Computed values

compound	symmetry	method	remark	result
HfZr3Sn4O12	Pc, no. 7	r2SCAN meta-GGA	-	energy above competing phases 38 meV/atom
Cu3Mn2Ta2O12	Pn-3, no. 201	r2SCAN+U	-	energy above competing phases 12 meV/atom
Sr4La2Bi2Mg3NiTa4O24	P-1, no. 2	r2SCAN meta-GGA	-	energy above competing phases 23 meV/atom
UAl4C4	I4/m, no. 87	r2SCAN meta-GGA	with spin-orbit coupling	energy above competing phases 52 meV/atom
HgBe7Te8	Pm, no. 6	r2SCAN+rVV10	-	energy above competing phases 36 meV/atom
Zr8Ga3Ge11BiTe	Amm2, no. 38	r2SCAN meta-GGA	-	energy above competing phases 28 meV/atom; states at Fermi level 0.26 per eV per atom
Ti9N7	C2/m, no. 12	r2SCAN meta-GGA	-	energy above competing phases 6 meV/atom; cohesive energy 6.52 eV/atom; states at Fermi level 0.47 per eV per atom
Ba3ScRuAsO4	P4/nmm, no. 129	r2SCAN+rVV10	-	energy above competing phases 13 meV/atom; states at Fermi level 0.09 per eV per atom